Computed values

compound  symmetry  system  method  result
In₂SeS  Pm, no. 6  2D form, 1-layer slab  r2SCAN+rVV10  ionisation energy 6.42 eV
HfTi₄N₅  R3̄m, no. 166  neutral vacant nitrogen site (Va_N) (site 2 of 3), calculated in a cell of 40 atoms  PBEsol  electronic density of states near the Fermi level (within about 0.4 eV) 0.399 states/eV per atom
CaNi2As2  I4/mmm  (100) surface, 6.2 Å film  PBE  WF 4.02 eV
PtPdSe4  P21/c  (001) surface, 11.8 Å film  PBEsol  conduction band minimum below the vacuum level 4.48 eV